Q: What does r²SCAN give for AuInLa (P-62m, No. 189) (r2SCAN structure)?
A: The product ρλ of resistivity and mean free path (constant mean free path, along a) is 43.1 ×10⁻¹⁶ Ω m², the product ρλ of resistivity and mean free path (constant mean free path, along c) is 16.1 ×10⁻¹⁶ Ω m² and the product ρλ of resistivity and mean free path (constant mean free path, from the conductivity's mean over directions) is 27.6 ×10⁻¹⁶ Ω m².

Task: estimate the r²SCAN result for A15 SnTa<sub>3</sub> (r2SCAN structure).
Answer: product ρλ of resistivity and mean free path (constant mean free path) 10.9 ×10⁻¹⁶ Ω m²

Task: estimate the HSE result for L12 Ga<sub>3</sub>Sc (Pm-3m, No. 221) (r2SCAN structure).
Answer: product ρλ of resistivity and mean free path (constant mean free path) 9.30 ×10⁻¹⁶ Ω m²

Task: estimate the HSE result for AgGeSc (P-62m, No. 189) (r2SCAN structure).
Answer: product ρλ of resistivity and mean free path (constant mean free path, along a) 205 ×10⁻¹⁶ Ω m², product ρλ of resistivity and mean free path (constant mean free path, along c) 51.8 ×10⁻¹⁶ Ω m² and product ρλ of resistivity and mean free path (constant mean free path, from the conductivity's mean over directions) 103 ×10⁻¹⁶ Ω m²

Task: estimate the r²SCAN result for Li<sub>2</sub>Sb (P-62c, No. 190) (r2SCAN structure).
Answer: product ρλ of resistivity and mean free path (constant mean free path, along a) 333 ×10⁻¹⁶ Ω m², product ρλ of resistivity and mean free path (constant mean free path, along c) 21.4 ×10⁻¹⁶ Ω m² and product ρλ of resistivity and mean free path (constant mean free path, from the conductivity's mean over directions) 56.9 ×10⁻¹⁶ Ω m²

Task: estimate the HSE result for PbSe<sub>2</sub>Ta (P-6m2, No. 187) (r2SCAN structure) (remark: the lattice has imaginary phonons at 295 K in one or more functionals).
Answer: product ρλ of resistivity and mean free path (constant mean free path, along a) 14.7 ×10⁻¹⁶ Ω m², product ρλ of resistivity and mean free path (constant mean free path, along c) 55.5 ×10⁻¹⁶ Ω m² and product ρλ of resistivity and mean free path (constant mean free path, from the conductivity's mean over directions) 19.4 ×10⁻¹⁶ Ω m²

Q: What does HSE give for Cu<sub>2</sub>La<sub>2</sub>Mg (P4/mbm, No. 127) (r2SCAN structure)?
A: The product ρλ of resistivity and mean free path (constant mean free path, along a) is 16.4 ×10⁻¹⁶ Ω m², the product ρλ of resistivity and mean free path (constant mean free path, along c) is 16.6 ×10⁻¹⁶ Ω m² and the product ρλ of resistivity and mean free path (constant mean free path, from the conductivity's mean over directions) is 16.5 ×10⁻¹⁶ Ω m².

Task: estimate the r²SCAN result for B<sub>2</sub>Ir<sub>3</sub>Y (P6/mmm, No. 191) (r2SCAN structure).
Answer: product ρλ of resistivity and mean free path (constant mean free path, along a) 24.9 ×10⁻¹⁶ Ω m², product ρλ of resistivity and mean free path (constant mean free path, along c) 8.99 ×10⁻¹⁶ Ω m² and product ρλ of resistivity and mean free path (constant mean free path, from the conductivity's mean over directions) 15.7 ×10⁻¹⁶ Ω m²